At the HSE06 level, AlSSbZn (space group R3m, no. 160) shows a calculated band gap of 0.66 eV.
According to r2SCAN, AgBiTi2O6 (space group I4mm) has a calculated band gap of 2.50 eV.
At the HSE06 level, Cl₆Cs₂GePb (space group R3, no. 146) shows a calculated band gap of 2.68 eV.
At the DD-r2SCANH with spin-orbit coupling level, La₃NOS₂ (space group C2/m, no. 12) shows a calculated band gap of 3.39 eV.
According to HSE06, gallium antimonate (space group P2₁2₁2, no. 18) has a calculated band gap of 3.33 eV.
At the HSE06 level, ordered Hf₀.₅Ti₀.₅Cl₂ (space group Pmn2₁, no. 31) shows a calculated band gap of 1.07 eV.
According to r2SCAN+rVV10, C₂O₂Pt₃ (space group P3̄1m, no. 162) has a calculated band gap of 0.00 eV.
According to GW (G0W0 from r2SCAN), RbGeBr3 (space group R3m) (start: r²SCAN) has a calculated band gap of 1.86 eV. When RbGeBr3 (perovskite) is measured, the band gap is 2.74 eV.
According to r2SCAN+U, CoMn₂NiO₆ (space group R3, no. 146) has a calculated band gap of 1.83 eV.
According to r2SCAN+rVV10, vanadium dioxyfluoride (space group P2₁/m, no. 11) has a calculated band gap of 2.74 eV.
According to HSE06, thulium(III) sulfide (space group Pnma, no. 62) (remark: 4f levels left out) has a calculated band gap of 1.41 eV. Experimentally, Tm2S3 (cubic) has a band gap of 2.43 eV.
According to HSE06, lead chloride (space group Fm3̄m, no. 225) has a calculated band gap of 4.36 eV. In experiments on PbCl2 (orthorhombic, Pnma), the band gap is 4.88 eV (298 K).
At the HSE06 level, BiInSe (space group R3̄m, no. 166) shows a calculated band gap of 0.00 eV.
At the HSE06 level, Ba₃Hf₂O₇ (space group I4/mmm, no. 139) shows a calculated band gap of 5.19 eV.
According to GW (G0W0 from r2SCAN), HfO₆Sr₂Zr (space group P2₁/m, no. 11) has a calculated band gap of 6.16 eV.
At the HSE06 level, B₂K₃Nb₃O₁₂ (space group P31m, no. 157) shows a calculated band gap of 3.82 eV.
At the HSE06 level, K2Ta2WO9 (space group P3m1) shows a calculated band gap of 3.35 eV.
According to HSE06, CuGaI₄ (space group Pban, no. 50) has a calculated band gap of 2.27 eV.
At the HSE06 level, BaClKSe (space group R3m, no. 160) shows a calculated band gap of 2.99 eV.
According to PBEsol, potassium trichlorostannate (space group R3c, no. 161) has a calculated band gap of 2.36 eV.
According to HSE06, HfLi₆N₆Ti₂ (space group P3̄, no. 147) has a calculated band gap of 2.62 eV.
At the HSE06 level, CsNb₂NdO₇ (space group P4/mmm, no. 123) (remark: 4f levels left out) shows a calculated band gap of 2.99 eV. As measured, CsNb2NdO7 (phase not stated) has a band gap of 3.64 eV (powder).
According to HSE06, RbB2F7 (space group P1) has a calculated band gap of 10.58 eV.
According to HSE06, potassium tungstate (space group C2/m, no. 12) has a calculated band gap of 6.20 eV.
At the r2SCAN level, ScNbB3 (space group Cmcm) shows a calculated band gap of 0.00 eV.
At the HSE06 level, BiO₆SbTi (space group P3̄1c, no. 163) shows a calculated band gap of 3.03 eV.
According to DD-RSH-CAM with spin-orbit coupling, Ca3SbN (space group Pm-3m) has a calculated band gap of 1.07 eV.
According to HSE06, Sn3O2F2 (space group P-421c) has a calculated band gap of 3.63 eV.
At the HSE06 level, CoH₄NaSr (space group I4̄m2, no. 119) shows a calculated band gap of 0.57 eV.
According to HSE06, LiTa3N4 (space group Pnnm) has a calculated band gap of 0.00 eV.
According to r2SCAN+U, Mn₂O₃Zn (space group Imm2, no. 44) has a calculated band gap of 0.88 eV.
At the HSE06 level, F₄K₃Tl (space group Pm3̄m, no. 221) shows a calculated band gap of 4.69 eV.